Simulation summary

a (010)-oriented AlLi4CsAs2S surface (Cmce) was studied in r²SCAN+rVV10, where its depth of the valence band maximum below the vacuum level in semilocal DFT equals 1.14 eV and its semilocal EA equals -0.53 eV.